First-principles data

At the r²SCAN-D4/SMD//B3LYP-D4 level, the wet-etch step in which H3PO4 in water breaks the V-O bond of the V2O5 cluster model VO(OH)2-OVO(OH)2 (explicit solvation by 3 further H2O, 1 mol dm⁻³ etchant, mechanism in which the metal first coordinates the new ligand) (remark: this method missed its lab check; in ωB97M-V/SMD it lies below a neighboring minimum, so is no barrier from that side; includes the metal's uptake of water; the metal may hold too few waters; forms with a further bridge, which can be much lower, were left out) shows a free energy of the V–O bond-forming transition state TS1 relative to the isolated reactants at 25 °C of 27.8 kJ mol⁻¹.
According to binary-encounter-Bethe (BEB) theory on G0W0 levels//ωB97X-D3(BJ), gaseous Zr(CH2Ph)Cl3 (name: (benzyl)trichlorozirconium) (remark: not checked against measurements) has a maximum total EI cross section of 31.3 Å² and an electron energy E_max at peak ionization cross section of 70 eV.
At the HSE06 level, Tc on Hf's site in monoclinic HfO2 (charge -2, spin 1/2, about C1 symmetry, nucleus: O with 2 Hf at 1.98 to 2.08 Å and 1 Tc at 2.08 Å, 2.08 Å from the atom with the most spin) shows a ¹⁷O A_iso of 2.42 MHz, an electron–nuclear dipolar coupling constant T for ¹⁷O (A∥ = A_iso + 2T) of -2.80 MHz, an eQV_zz/h at the ¹⁷O nucleus of -1.59 MHz, a quadrupolar asymmetry parameter η_Q of 0.58, a spin-up minus spin-down electron count in the atom's Voronoi cell of 0.024 electrons and an integrated p spin density inside the atomic PAW sphere of 0.005 electrons.
At the HSE06 ΔSCF on r²SCAN+rVV10 geometries level, a C atom (bonded to H, O and 2 C; one of 4 alike) of intact adsorbed Ti(OiPr)4 on a-Al2O3 (7.2 OH/nm²) (at a coverage of 0.45/nm²) (remark: not checked against measurements; one small patch, and a learned potential made the glass; the surface is metastable, as it has a lower form; a bond of the surface opens) shows a core-level C 1s binding-energy shift (relative to C bonded to H, O and 2 C in gaseous Ti(OiPr)4) of -0.07 eV.
According to r²SCAN ΔSCF on r²SCAN+rVV10 geometries, a surface Zr atom (bonded to 6 O and H, and to C of the adsorbate; 1.5 Å below the adsorbate-free surface's top heavy atom) beside intact adsorbed Zr(NEtMe)4 on clean m-ZrO2(-111) (at a coverage of 0.75/nm²) (remark: its lab check passed, but had no case like this; its calibration, in a metal, may not carry over; less sure, as electrons probably drifted into a level that the hole pulls down; less sure for a transition metal in a compound) has an E_B(Zr 3d5/2) (adsorbate-free surface E_vac = 0, calibrated to one experimental line) of 186.64 eV.
At the HSE06 on r²SCAN geometries level, an O atom (bonded to 2 In and 1 Ga; 3.48 Å from the defect) at interstitial H (charge -1; as H on metal; nearest metals Ga at 1.8 Å, In at 1.9 Å, In at 3.0 Å, In at 3.6 Å and In at 3.7 Å) in amorphous indium gallium oxide with an atomic In:Ga ratio of 1:1 (remark: such values missed their lab check; a learned potential made the glass; usually not the lowest form at this charge; includes a lasting rearrangement of the glass; the sign means little, as η is near 1) shows a ¹⁷O QCC (C_Q) of -4.52 MHz.
At the HSE06 + one-dimensional multiphonon theory level, the (Mn(Ga)–Sn(Ga)) defect complex in wurtzite gallium nitride in No. 186 (total magnetic moment 4 μB for q = +1 and 5 μB for q = 0) (remark: from an extrapolated curve; such values missed their lab check badly, and real capture can be far faster) shows a direct nonradiative multiphonon hole capture cross section at T = 300 K, initial charge state 0 of 8.4e-17 cm², a direct nonradiative multiphonon hole capture cross section at T = 150 K, initial charge state 0 of 7.6e-17 cm², a direct nonradiative multiphonon hole capture cross section at T = 450 K, initial charge state 0 of 1.1e-16 cm², a C_p (300 K, direct multiphonon capture, defect charge q = 0 before capture) of 8.5e-10 cm³/s and a thermal activation energy of σ_p near 300 K, hole capture by the defect in charge state 0 of 0.01 eV.
According to GGA-PBEsol, the band of the antisymmetric Sn-O stretch of OH bonded to Sn (one mode per cell) at the reacting site before the step Sn-O-H* + HfCl4 → Sn-O-HfCl3* + HCl (earlier: SnCl4 binds at O-H and loses Cl as HCl, then H2O replaces the grafted group's Cl with OH, releasing HCl (three times)) on (101) surface of α-cristobalite SiO2 with 4.9 Q³ silanols/nm² (simulation cell of 1.6 nm²) (remark: such values missed their lab check in r2SCAN+rVV10) has a harmonic vibrational wavenumber ν̃ of 574 cm-1.
According to r²SCAN-D4//rev-vdW-DF2, solid Pd(C12H28NP2Te2)2 (C12H28NP2Te2 has SMILES CC(C)P(=[Te])(N=P([Te-])(C(C)C)C(C)C)C(C)C) (crystal of discrete molecules packed in P-1, 1 f.u. in the primitive cell) (remark: the same calculation in rev-vdW-DF2 missed its lab check on differences between like compounds) has a ΔH_sub(298 K) of 196.1 kJ mol⁻¹.
According to DD-PBE0 on HSE06 geometries, the (Ti(Hf)–v(O)) defect complex in zircon-type hafnium silicate (charge +1, spin 1/2, about Cs symmetry, nucleus: Si with 4 O at 1.63 to 1.65 Å, 3.56 Å from the atom with the most spin) has a spin-up minus spin-down electron count in the atom's Voronoi cell of 0.002 electrons.
According to ωB97M-V//ωB97X-D3(BJ), the gas-phase dissociative ionization e⁻ + BH2(NiPr2) → BH2 + NiPr2⁺ (rearranged) + 2 e⁻ (remark: not checked against measurements) has a thermochemical onset at 0 K of 10.22 eV.
According to DD-r²SCAN, Au on Si's site next to Bi on Si's site in diamond cubic Si in Fd-3m (in its lowest form at each charge) (remark: the spin is unsure) has a (+1/0) donor level above the valence band of 0.26 eV, a pressure coefficient of ε(+1/0) − E_V of -3 meV/GPa and a pressure coefficient of E_C − ε(+1/0) of -14 meV/GPa.
According to harmonic transition-state theory on RPBE//rev-vdW-DF2, the surface reaction SiH4_ad → SiH3_ad + H_ad on Si-terminated CoSi2(111) in the presence of 5.4 coadsorbed Co per nm² (A = 1.12 nm²) (remark: no saddle was found on the path) has a lg(k_rev/s⁻¹) at 300 °C, site-normalised, unit coverages of 6.5 and a log10 of the reactive sticking coefficient at 300 °C of 0.0.
At the HSE06 level, an As vacancy near the interface of pseudomorphic In0.5Al0.5As on In0.5Ga0.5As(001) (8.1 Å into the In0.5Al0.5As from interface 2, at a site bonded to 2 Al + 2 In) (remark: one site in one model; one charge is only metastable; the defect moves or rebonds away from this site; includes a wider rearrangement of the stack; not converged with the cell's size; this method missed its lab check) shows a (-2/-3) charge transition level above the VBM of In0.5Ga0.5As of 1.10 eV, an E_C − E_t (-2/-3, In0.5Ga0.5As) of -0.59 eV, a (-2/-3) charge transition level above the VBM of In0.5Al0.5As of 1.33 eV and an E_C − E_t (-2/-3, In0.5Al0.5As) of 0.01 eV.
According to r²SCAN, an O atom (bonded to 3 Ga; 3.19 Å from the defect) at an O vacancy holding one H (charge -1; as H on metal; the missing O was bonded to 1 In and 2 Ga; nearest metals In at 1.8 Å, Ga at 1.8 Å, Ga at 2.4 Å, Ga at 3.2 Å and Ga at 3.3 Å) in amorphous In-Ga-Zn oxide (In:Ga:Zn = 1:4:1) (remark: not checked against measurements; a learned potential made the glass; metals trap two of the electrons, and in HSE06 such forms are almost never as stable as charge +1; without the cell's charged background, about 0.2 eV higher per unit of positive charge; with the core hole its sign may differ) has an initial-state chemical shift of the O 1s binding energy from its mean in the defect-free film of -0.33 eV and an initial-state O 1s core-level binding energy shift relative to the same atom in the defect-free structure of 0.04 eV.
According to detailed balance with unit sticking on optB88-vdW//rev-vdW-DF2, adsorbed CHCCHO on Rh(100) (remark: the same calculation in rev-vdW-DF2 missed its lab check on binding energies) has a log₁₀ of the desorption rate coefficient in s⁻¹ at 200 °C of -21.5, a log₁₀ of the desorption rate coefficient in s⁻¹ at 300 °C of -14.3 and a log₁₀ of the desorption rate coefficient in s⁻¹ at 400 °C of -9.4.